DFT results

Na6P4O10·4H2O (P-1); r²SCAN+rVV10; density 2.33 g/cm³; energy above the lowest-energy combination of other phases 72 meV/atom; energy of cohesion 4.28 eV/atom
Pd₂HgPb (Fm3̄m); r2SCAN; shear modulus G 19 GPa; elastic modulus 54 GPa